Relaxed structures from a DFT study of the gas-phase silylation Pt(CH3)2(CO)2 + Si2H6 → Pt(SiH3)(CH3)(CO)2 + SiH3CH3

They can include metastable forms and fragments. Learned potentials proposed many of the starting structures.

An intermediate (4 C, 12 H, 2 O, 1 Pt and 2 Si atoms, singlet), relaxed in ωB97X-D3(BJ):
21
pbc="F F F"
Pt -0.352 -0.185 0.402
C 1.346 -1.206 1.264
H 1.022 -1.887 2.066
H 2.071 -0.506 1.706
H 1.876 -1.797 0.505
C -1.912 0.908 -0.619
H -2.827 0.938 -0.008
H -1.6 1.941 -0.822
H -2.181 0.446 -1.581
C -1.462 -1.867 0.407
O -2.046 -2.833 0.33
C -0.795 0.682 2.167
O -0.989 1.239 3.132
Si 0.333 -0.673 -1.808
H -0.703 -1.519 -2.466
H 1.618 -1.418 -1.861
H 0.475 0.556 -2.632
Si 1.251 1.506 0.003
H 0.706 2.64 -0.788
H 2.451 0.983 -0.703
H 1.72 2.054 1.307
